DFT results

At the PET-OMat-S (machine-learned potential) level, Ta5WCo4 [P4/mmm, #123] (at 3 GPa) shows an average volume per atom of 14.9 Å³ per atom.